PET-OMat-S (machine-learned potential) run on Cd8S2Se5Te [Cm], point defect V_Se (q = 0) (site 5 of 5), 32-site supercell, all Δμ = 0 relative to the elemental phases finished: energy of formation = 2.51 eV
HSE06 hybrid DFT run on BaAu2O2 [I41/amd], point defect V_O (q = 0), 30-site supercell, all Δμ = 0 relative to the elemental phases (remark: doubtful: it includes the strain energy of another functional's geometry) finished: energy of formation = 2.02 eV